Formula; Space group; Method; Mean distance from the Y site to its 3 nearest neighbours [Å]
LuY3C3; Cc; r2SCAN; 2.430